{"compound": "gas-phase electron-impact dissociative ionization AlHBr2 + e⁻ → H⁺ + AlBr2 + 2e⁻", "method": "r²SCAN-D4//ωB97X-D3(BJ)", "remark": "not checked against measurements", "thermochemical onset at 0 K [eV]": 16.91}
{"compound": "gas-phase electron-impact dissociative ionization ClCO + e⁻ → O⁺ + CCl + 2e⁻", "method": "r²SCAN-D4//ωB97X-D3(BJ)", "remark": "not checked against measurements", "thermochemical onset at 0 K [eV]": 21.09}
{"compound": "Br⁻ production by DEA to gas-phase NiBr2 with NiBr as the neutral fragment", "method": "CCSD(T)//ωB97X-D3(BJ)", "remark": "not checked against measurements", "thermochemical onset at 0 K [eV]": -0.07}
{"compound": "polar dissociation of an isolated GeHI molecule to GeH⁺ and I⁻ by electron impact", "method": "B2GP-PLYP-D3(BJ)//ωB97X-D3(BJ)", "remark": "not checked against measurements", "thermochemical onset at 0 K [eV]": 7.65}
{"compound": "the gas-phase dissociative electron attachment e⁻ + BCl(OtBu) → B(OtBu) + Cl⁻", "method": "B2GP-PLYP-D3(BJ)//ωB97X-D3(BJ)", "remark": "not checked against measurements", "thermochemical onset at 0 K [eV]": -0.38}
{"compound": "gas-phase electron-impact dissociative ionization InCl3(AsH3) + e⁻ → Cl⁺ + InCl2(AsH3) + 2e⁻", "method": "B2GP-PLYP-D3(BJ)//ωB97X-D3(BJ)", "remark": "not checked against measurements", "thermochemical onset at 0 K [eV]": 16.75}
{"compound": "the gas-phase dissociative electron attachment e⁻ + SFCl → SCl + F⁻", "method": "PBE0-D3(BJ)//ωB97X-D3(BJ)", "remark": "not checked against measurements", "thermochemical onset at 0 K [eV]": 0.21}
{"compound": "gas-phase dissociative ionization e⁻ + ZnMe(nBu) → Zn(nBu) + CH3⁺ + 2 e⁻", "method": "CCSD(T)//ωB97X-D3(BJ)", "remark": "not checked against measurements", "thermochemical onset at 0 K [eV]": 12.98}
{"compound": "dissociative (e,2e) reaction of gas-phase PdI leading to I⁺ and atomic Pd", "method": "ωB97M-V//ωB97X-D3(BJ)", "remark": "not checked against measurements; includes a large, rough spin-orbit shift", "thermochemical onset at 0 K [eV]": 12.21}
{"compound": "dissociative electron ionisation of an isolated FSO3H molecule into SO2(OH)⁺, atomic fluorine and 2 outgoing electrons", "system": "parent molecule: fluorosulfonic acid", "method": "B2GP-PLYP-D3(BJ)//ωB97X-D3(BJ)", "remark": "not checked against measurements", "thermochemical onset at 0 K [eV]": 13.97}
{"compound": "gas-phase dissociative electron attachment e⁻ + InH3(NHMe2) → InH2(NHMe2)⁻ (as loosely held pieces) + H", "method": "r²SCAN-D4//ωB97X-D3(BJ)", "remark": "not checked against measurements", "thermochemical onset at 0 K [eV]": 2.21}
{"compound": "dissociative electron ionisation of an isolated H2O molecule into OH⁺, atomic hydrogen and 2 outgoing electrons", "method": "CCSD(T)//ωB97X-D3(BJ)", "remark": "not checked against measurements", "thermochemical onset at 0 K [eV]": 17.96}
{"compound": "gas-phase dissociative ionization e⁻ + SnCl4(SMe2) → SnCl4⁺ + Me2S + 2 e⁻", "method": "B2GP-PLYP-D3(BJ)//ωB97X-D3(BJ)", "remark": "not checked against measurements", "thermochemical onset at 0 K [eV]": 11.80}
{"compound": "gas-phase dissociative ionization e⁻ + Ga(MeCp) → Ga + MeCp⁺ + 2 e⁻", "method": "CCSD(T)//ωB97X-D3(BJ)", "remark": "not checked against measurements; a ground state's spin is unsure", "thermochemical onset at 0 K [eV]": 11.67}
{"compound": "gas-phase dissociative ionization e⁻ + Htriaz → (CH3)2CHNHNNC(CH3)2⁺ + H + 2 e⁻", "system": "parent molecule: 1,3-diisopropyltriazene", "method": "B2GP-PLYP-D3(BJ)//ωB97X-D3(BJ)", "remark": "this method's mean absolute error is over its lab check's limit", "thermochemical onset at 0 K [eV]": 9.20}
{"compound": "gas-phase ion-pair formation e⁻ + SiH2(SMe) → SiH2⁺ + SMe⁻ + e⁻", "method": "B2GP-PLYP-D3(BJ)//ωB97X-D3(BJ)", "remark": "not checked against measurements", "thermochemical onset at 0 K [eV]": 9.94}
{"compound": "H⁻ production by DEA to gas-phase CF3CH2CHF2 with CHF2CHCF3 as the neutral fragment", "system": "parent molecule: 1,1,1,3,3-pentafluoropropane", "method": "ωB97M-V//ωB97X-D3(BJ)", "remark": "not checked against measurements", "thermochemical onset at 0 K [eV]": 3.68}
{"compound": "the gas-phase dissociative ionization e⁻ + TiCp(NH2)2 → TiCp(NH2)⁺ + NH2 + 2 e⁻", "method": "r²SCAN-D4//ωB97X-D3(BJ)", "remark": "not checked against measurements", "thermochemical onset at 0 K [eV]": 9.81}
{"compound": "the gas-phase dissociative electron attachment e⁻ + AlMe(OMe) → Al(OMe) + CH3⁻", "method": "ωB97M-V//ωB97X-D3(BJ)", "remark": "not checked against measurements", "thermochemical onset at 0 K [eV]": 1.19}
{"compound": "the gas-phase ion-pair formation e⁻ + (CF3)2C=CH2 → CF3CCH2⁻ + CF3⁺ + e⁻", "system": "parent molecule: hexafluoroisobutene", "method": "PBE0-D3(BJ)//ωB97X-D3(BJ)", "remark": "not checked against measurements", "thermochemical onset at 0 K [eV]": 11.67}
{"compound": "polar dissociation of an isolated MoO2Cl(NH2) molecule to MoO2(NH2)⁺ and Cl⁻ by electron impact", "method": "B2GP-PLYP-D3(BJ)//ωB97X-D3(BJ)", "remark": "not checked against measurements", "thermochemical onset at 0 K [eV]": 9.17}
{"compound": "dissociative electron ionisation of an isolated PClBr2 molecule into PBr2⁺, atomic chlorine and 2 outgoing electrons", "method": "r²SCAN-D4//ωB97X-D3(BJ)", "remark": "not checked against measurements", "thermochemical onset at 0 K [eV]": 11.64}
{"compound": "gas-phase dissociative ionization e⁻ + Si(NMe2)3(OH) → Si(NMe2)2(OH) + NMe2⁺ + 2 e⁻", "method": "r²SCAN-D4//ωB97X-D3(BJ)", "remark": "not checked against measurements; a ground state's spin is unsure; the ion is taken intact, though it has a lower isomer", "thermochemical onset at 0 K [eV]": 12.48}
{"compound": "gas-phase dissociative ionization e⁻ + SiMe3(NEt2) → SiMe2(NEt2) + CH3⁺ + 2 e⁻", "method": "CCSD(T)//ωB97X-D3(BJ)", "remark": "not checked against measurements", "thermochemical onset at 0 K [eV]": 13.66}